SevenNet-l3i5 (machine-learned potential) gives a Co atom occupying a Ni lattice site ($\mathrm{Co_{Ni}}$) in L10 NiCu (1/16 substitution) an energy of substitution of 0.1 eV.
HISS predicts that an Ir atom occupying a Rh lattice site ($\mathrm{Ir_{Rh}}$) in monoclinic intermetallic Sr$_2$Rh$_2$Ga$_3$ [C2/m] (1/8 substitution) (remark: doubtful: the cells may differ in a second way, such as a distortion that only some of them made, so their differences needn't come from the stated change) has a near-Fermi-level density of states (DOS, window half-width ≈ 0.4 eV) of 0.298 states/eV per atom.
r2SCAN gives a (110)-oriented cubic intermetallic PdAl$_2$ surface [Fm-3m] (14.6 Å slab) a ⟨d$_{NN}$⟩ of 2.522 Å, a film thickness (nucleus to nucleus) of 12.42 Å and a minimum interatomic distance of 2.482 Å.
r2SCAN+SOC gives In substituting for Ga in MgPt5Ga [P4/mmm] (1 in 4) a near-Fermi-level density of states (DOS, window half-width ≈ 0.4 eV) of 0.726 states/eV per atom.
r2SCAN gives orthorhombic intermetallic Y$_2$CoIn$_8$ [Cmmm] a near-Fermi-level density of states (DOS, window half-width ≈ 0.4 eV) of 0.388 states/eV per atom.
vdW-DF-cx gives hexagonal intermetallic La$_3$Rh$_2$In$_3$ [P-62m] a near-Fermi-level density of states (DOS, window half-width ≈ 0.2 eV) of 0.734 states/eV per atom.
PBEsol predicts that a neutral Bi monovacancy ($\mathrm{V_{Bi}}$) (site 1 of 3) in tetragonal intermetallic La$_2$RhBi$_4$ [P-4m2] (28-atom cell, chemical potentials of the pure elements) has a formation enthalpy of 1.1 eV.
r2SCAN predicts that a (100)-oriented monoclinic intermetallic V$_5$Al$_2$ surface [C2/m] (4.6 Å slab) has a surface formation energy of 2.5 J/m².
rev-vdW-DF2 gives a neutral Ga monovacancy ($\mathrm{V_{Ga}}$) (9-fold site) in hexagonal intermetallic BaMg$_6$Ga$_4$ [P-6m2] (33-atom cell, chemical potentials of the pure elements) (remark: doubtful: it includes the strain energy of another functional's geometry) a formation enthalpy of 1.1 eV.
optB86b-vdW predicts that a (010) film of intermetallic AlCu (about 8 Å thick, orientation given in the ordered crystal's axes, with indium in place of the outermost aluminum) has a near-Fermi-level density of states (DOS, window half-width ≈ 0.2 eV) of 0.420 states/eV per atom.
r2SCAN predicts that Mg2Cd3S3Te2 [R3m] has a heat of formation of -0.9 eV/atom.
HSE06 gives a (11-20)-oriented trigonal intermetallic Rh$_2$CoAl surface [P3m1] (6.7 Å slab) a near-Fermi-level density of states (DOS, window half-width ≈ 0.2 eV) of 0.395 states/eV per atom, a near-E$_F$ spin polarization of 1.28 % and a largest on-site spin moment of 2.181 μ_B.